Calculated properties

[DD-r²SCAN] beta-Si3N4 (space group P63/m), Bi on Si's site, net spin 0 μB at charge -1 and 1 μB at charge -2 (remark: it has rearranged away from the named sites; such values missed their lab check): E_rel (q = -1, from the q = -2 geometry) = 1.09 eV, Huang–Rhys factor on the q = -1 potential energy surface, starting from the q = -2 structure = 31, effective phonon energy ħΩ in charge state -1, along the -1/-2 configuration coordinate = 30 meV, E_rel (q = -2, from the q = -1 geometry) = 1.07 eV, Huang–Rhys factor on the q = -2 potential energy surface, starting from the q = -1 structure = 35, effective phonon energy ħΩ in charge state -2, along the -1/-2 configuration coordinate = 26 meV
[hybrid DFT (HSE06)] monoclinic hafnium oxide (space group P21/c, No. 14), Au_Hf, total magnetic moment 1 μB for q = +2 and 0 μB for q = +1 (remark: from an extrapolated curve; such values missed their lab check): E_rel (q = +2, from the q = +1 geometry) = 0.96 eV, Huang–Rhys factor on the q = +2 potential energy surface, starting from the q = +1 structure = 29
[hybrid DFT (HSE06)] diamond cubic silicon, Zn_i, total magnetic moment 1 μB for q = +1 and 0 μB for q = 0 (remark: such values missed their lab check): E_rel (q = +1, from the q = 0 geometry) = 0.01 eV, Huang–Rhys factor on the q = +1 potential energy surface, starting from the q = 0 structure = 0.29, effective phonon energy ħΩ in charge state +1, along the +1/0 configuration coordinate = 34 meV, E_rel (q = 0, from the q = +1 geometry) = 0.01 eV, Huang–Rhys factor on the q = 0 potential energy surface, starting from the q = +1 structure = 0.29, effective phonon energy ħΩ in charge state 0, along the +1/0 configuration coordinate = 34 meV
[DD-r²SCAN] alpha-quartz SiO2 (space group P3221), interstitial Li, net spin 1 μB at charge 0 and 0 μB at charge -1 (remark: one charge is never the lowest (negative U); such values missed their lab check): E_rel (q = 0, from the q = -1 geometry) = 2.31 eV, E_rel (q = -1, from the q = 0 geometry) = 2.84 eV